{"formula": "Lu1 O7 Sc1 Si2", "sg": "#5", "xc": "GGA-PBE", "minimum first-shell distance around Lu [Å]": 2.179, "first-shell Lu bond distance (max.) [Å]": 2.319}